First-principles data

At the r²SCAN level, ThRhSi [I41md, No. 109] shows a ΔHf of -1.05 eV atom⁻¹.
According to r2SCAN+rVV10, KNb3O2N4 [C2/c, No. 15] has a compression modulus of 77 GPa.
At the GGA-PBE level, Rb2AgVSe4 [Fddd, No. 70] shows a crystallographic density Dx of 4.09 g/cm^3, an energy relative to competing phases of -74 meV/atom and a cohesive energy per atom of 3.37 eV atom⁻¹.
At the r²SCAN level, Ba5Pt5Ga [Amm2] shows a total magnetic moment per atom of 0.00 μ_B/atom.
At the r2SCAN+U level, MgMn(BO3)2 [R-3, No. 148] shows a compression modulus of 161 GPa.
At the r2SCAN+U level, K2CoVF6 [Fm-3m, No. 225] shows a crystallographic density Dx of 3.64 g/cm^3 and an energy relative to competing phases of 40 meV/atom.
At the r²SCAN level, antiperovskite Mn3AgN shows a crystallographic density Dx of 7.31 g/cm^3, an energy relative to competing phases of -15 meV/atom, a cohesive energy per atom of 3.79 eV atom⁻¹ and a DOS at EF of 0.25 per eV per atom.
According to r2SCAN+rVV10, KNbI6 [R-3, No. 148] has a ΔHf of -0.77 eV atom⁻¹.
At the PBEsol+DMFT at 600 K, paramagnetic level, Sr9FeO10 [Pmmm, No. 47] (double counting: following, kelvin: 600) shows a paramagnetic DMFT band gap of 1.6 eV, a largest screened local moment along one axis from paramagnetic DMFT of 3.8 μ_B and a maximum DMFT instantaneous local moment √⟨m_z²⟩ of 3.84 μ_B.
At the r2SCANh level, Mg7Al2O10 [C2/m, No. 12] shows an atomic volume of 9.2 Å^3/atom.
At the GGA-PBEsol level, ThRuP [P63/mmc, No. 194] shows an atomic volume of 19.1 Å^3/atom.
According to GGA-PBE, LaYB8 [Cmmm, No. 65] has a G of 149 GPa and a Young's modulus of elasticity of 348 GPa.
At the r2SCAN+rVV10 level, Hf2Br3Cl3 [P-62m] shows a total magnetic moment per atom of 0.00 μ_B/atom.
At the r²SCAN level, Ti3Fe4Sb3 [P3m1, No. 156] (remark: the magnetic order is undecided) shows a largest local moment of 1.75 μ_B, a μ0M of 0.00 T, an abs((N_↑ − N_↓)/(N_↑ + N_↓)) at EF of 0.0 % and an energy change from FM to the most stable non-FM ordering of -14 meV per magnetic atom.
At the LDA level, LiNi2Si [Fm-3m, No. 225] shows a crystallographic density Dx of 6.37 g/cm^3 and a DOS at EF of 0.52 per eV per atom.
At the r²SCAN level, Rb3GdF6 [P-3m1, No. 164] (remark: the magnetic order is undecided) shows a total magnetic moment per atom of 0.70 μ_B/atom.
At the spin-polarised G0W0@r2SCAN level, Li2CrVO4 [C2/m, No. 12] (start: r²SCAN) shows a r²SCAN-based G₀W₀ offset of the lowest unoccupied d level above the conduction band edge of 0.00 eV.
At the GGA-PBE level, CaNi3In2 [P6/mmm, No. 191] (compare: mixture) shows a volume per atom (PBE) of 17.97 Å^3/atom and a PBE formation energy of -0.226 eV atom⁻¹.
At the r²SCAN level, RbInO2 [I-42d] shows a ΔHf of -1.69 eV atom⁻¹.
At the r2SCAN+U level, MnTiF8 [Imm2, No. 44] (remark: the magnetic order is undecided) shows a largest local moment of 2.40 μ_B, a μ0M of 0.00 T and an energy change from FM to the most stable non-FM ordering of 0.0 meV per magnetic atom.
According to r²SCAN, LiPt2Cu [P63/mmc] has a compression modulus of 157 GPa.
According to HSE06, inverse trirutile Cr2MoO6 has a computed bandgap of 2.22 eV.
According to r²SCAN, ordered Sr0.5Ca0.5CuO2 [P4/mmm, No. 123] has a computed lowest direct bandgap of 0.95 eV.
According to PBEsol+DMFT at 600 K with a fixed double counting, CrFeNi2 [Pmma] (double counting: fixed, kelvin: 600) has a percentage of magnetic-ion-derived states at the poorer edge of the DMFT gap Eg, reported as 0 if Eg is zero or set by a wide band of 0.0 %.